1. ZrSnSe4 [P2/m]: LDA (VWN) (remark: doubtful: it includes the strain energy of another functional's geometry) enthalpy of mixing ΔH_mix from the R-3m end members SnSe₂ and ZrSe₂ 59.59 meV per atom